Calculated properties

crystal, case, theory, remark, result
"SiF3N(CH3)2* → N(CH3)2* + SiF3* step on the Si-terminated IrSi(011) surface, indexed with b < a < c", -, optB88-vdW//rev-vdW-DF2, the same calculation in rev-vdW-DF2 missed its lab check, "forward barrier E_a,fwd, referenced to the adsorbed reactant 0.26 eV; E_a,app (from the gas-phase reactant) -0.75 eV"
reaction Ni(iPr-dad)2* → Ni(iPr-dad)* + iPr-dad* on Al/Ni-terminated NiAl(110), "iPr-dad: 1,4-diisopropyl-1,4-diazabutadiene", RPBE//rev-vdW-DF2, "DFT didn't follow the whole path; the reactant is unbound in this method, so this means little", "forward barrier E_a,fwd, referenced to the adsorbed reactant 1.24 eV"
bond scission step NH2N* → NH2* + N* on the Mo/N-terminated (001) facet of β-Mo2N, -, optB88-vdW//rev-vdW-DF2, the same calculation in rev-vdW-DF2 missed its lab check, "forward barrier E_a,fwd, referenced to the adsorbed reactant 0.21 eV"
reaction Ru(C2H4)Cp(CO)2* → RuCp(CO)2* + C2H4* on Ru(0001), -, RPBE//rev-vdW-DF2, "the barrier may be far too high, as the path may not begin at the reactant's lowest pose", "forward barrier E_a,fwd, referenced to the adsorbed reactant 1.05 eV"
the reaction Al(CH3CH(CH2)CH3)2(CH2CHCH2)* → Al(CH3CH(CH2)CH3)(CH2CHCH2)* + CH3CH(CH2)CH3* on Al/Co-terminated CoAl(110), -, optB88-vdW//rev-vdW-DF2, the same calculation in rev-vdW-DF2 missed its lab check; a bond is so stretched that an adsorbate may be little more than its pieces; the program warned about an electronic state, "forward barrier E_a,fwd, referenced to the adsorbed reactant 0.43 eV"
"loss of one O atom from adsorbed CH3C(O)CHC(CH2)O to the surface, forming CH3C(O)CHCCH2* and O*, on Si-terminated NiSi2(111)", -, rev-vdW-DF2, this method missed its lab check; the surface itself rearranges, "forward barrier E_a,fwd, referenced to the adsorbed reactant 0.63 eV"
reaction Ta(N(CH3)2)4(NH2)* → Ta(HN(CH3)2)(N(CH3)2)3(NH)* on N-terminated ε-TaN(10-11), -, RPBE//rev-vdW-DF2, -, "forward barrier E_a,fwd, referenced to the adsorbed reactant 0.98 eV"
ZnCl2* → ZnCl* + Cl* on Ir(111), -, r2SCAN+rVV10//rev-vdW-DF2, the same calculation in rev-vdW-DF2 missed its lab check, "forward barrier E_a,fwd, referenced to the adsorbed reactant 0.25 eV; E_a,app (from the gas-phase reactant) -1.94 eV"
fragmentation of adsorbed Al(C2H5)Br2 into AlBr2 and C2H5 adspecies on Al-terminated Al3Ti(110), -, RPBE//rev-vdW-DF2, -, "forward barrier E_a,fwd, referenced to the adsorbed reactant 0.43 eV; E_a,app (from the gas-phase reactant) -0.49 eV"
reaction SiOH* → OH* + Si* on Si-terminated hexagonal MoSi2(10-11), -, rev-vdW-DF2, this method missed its lab check, "forward barrier E_a,fwd, referenced to the adsorbed reactant 0.84 eV"
C2H5* → CH3CH* + H* on Co(0001), -, optB88-vdW//rev-vdW-DF2, the same calculation in rev-vdW-DF2 missed its lab check, "forward barrier E_a,fwd, referenced to the adsorbed reactant 0.45 eV"
decomposition of the PF adsorbate to F and P adatoms on rhodium (211), -, r2SCAN+rVV10//rev-vdW-DF2, the same calculation in rev-vdW-DF2 missed its lab check; the slab's lower magnetic state isn't used, "forward barrier E_a,fwd, referenced to the adsorbed reactant 0.98 eV"
formation of Me-amd* and O* from CH3NC(CH3)(O)NCH3* on the (111) surface of copper, "Me-amd: N,N'-dimethylacetamidinate", rev-vdW-DF2, this method missed its lab check, "forward barrier E_a,fwd, referenced to the adsorbed reactant 0.19 eV"
surface decomposition of SiCl3F* to SiCl2F* + Cl* on the Si termination of tetragonal-phase WSi2(112), -, RPBE//rev-vdW-DF2, "DFT didn't follow the whole path; the saddle is mainly another motion than the bond's breaking; the reactant is unbound in this method, so this means little", "forward barrier E_a,fwd, referenced to the adsorbed reactant 0.64 eV"
CH3CH2CH2* → CH3CHCH2* + H* on N/Ti-terminated TiN(100), -, optB88-vdW//rev-vdW-DF2, the same calculation in rev-vdW-DF2 missed its lab check, "forward barrier E_a,fwd, referenced to the adsorbed reactant 1.08 eV"
Al(CH3)3I* → Al(CH3)3* + I* on Al/Sc-terminated Al3Sc(111), -, r2SCAN+rVV10//rev-vdW-DF2, the same calculation in rev-vdW-DF2 missed its lab check; an adsorbate has partly split, "forward barrier E_a,fwd, referenced to the adsorbed reactant 0.09 eV"